DFT results

| formula | symmetry | system | method | remark | integrated spin magnetization in the atom's Voronoi volume [electrons] |
|---|---|---|---|---|---|
| baddeleyite-type HfO<sub>2</sub> | - | Rh incorporated on the Hf sublattice, charge +2, spin 3/2, about C1 symmetry, nucleus: O with 3 Hf at 2.05 to 2.12 Å, 5.18 Å from the atom with the most spin | r2SCAN on HSE06 geometries | a lower, rearranged state exists | 0.103 |
| 3C-CSi | F-43m | vanadium incorporated on the Si sublattice, 3C polytype, charge 0, spin 1/2, about D2d symmetry, nucleus: Si with 4 C at 1.87 to 1.89 Å, 3.1 Å from the atom with the most spin, mean of 8 alike | PBEsol on HSE06 geometries | not a gapped ground state in this method | 0.009 |